## cubic Ni3Sn7 [Im-3m], (310) facet, no spin
r2SCAN results
work function: 4.3 eV